First-principles data

Q: What does DFT-PBEsol give for monoclinic Cu2GeO2 (C2/c)?
A: The calculated electronic band gap is 1.12 eV.

Task: estimate the revTPSS result for tetragonal HfWO5 (I4mm).
Answer: calculated electronic band gap 1.59 eV